First-principles data

Compound	Symmetry	Theory	Remark	Energy of mixing ΔE_mix (reference states: AgAl3As2Te2 and AgAl3P2Te2, both in space group P-4m2) [meV/atom]
Ag2Al6AsP3Te4	Fmm2	HISS	doubtful: it includes the strain energy of another functional's geometry	0.963